Computed values

compound, space group, functional, result
NaGdMgWO6, "P21, no. 4", r2SCAN shifted to the HSE06 gap, refractive index at 589 nm nearly normal to the ab plane 2.05; refractive index n at 5° from [100] (λ = 589 nm) 2.10; refractive index along the b axis at 589 nm 2.11
borcarite (Ca4Mg[B4O6(OH)6](CO3)2), -, r2SCAN+rVV10, avg. Bader charge (Ca) 1.65 e; avg. Bader charge (Mg) 1.76 e; avg. Bader charge (H) 0.56 e; avg. Bader charge (B) 2.43 e; avg. Bader charge (C) 2.36 e; avg. Bader charge (O) -1.45 e
La7Co2In2, "Cmmm, no. 65", r²SCAN, unscreened plasma energy of the conduction electrons 2.36 eV; lowest bare plasma energy over all polarisations 2.09 eV; lowest plasmon excitation energy 10.80 eV; −ε1/ε2 at 633 nm 0.04; opaque-surface solar absorptance α_sol 44 %; luminous transmittance of a 10 nm thick film 24 %
MgNiIn, "Fddd, no. 70", r²SCAN, electric field gradient (EFG) Vzz at magnesium nuclei -2.52 ×10²¹ V/m²; EFG asymmetry parameter η at the Mg site 0.40; magnitude of e²qQ/h at the Mg site 12.1 MHz; highest Mg NQR frequency 3.53 MHz; electric field gradient (EFG) Vzz at nickel nuclei -3.22 ×10²¹ V/m²; EFG asymmetry parameter η at the Ni site 0.09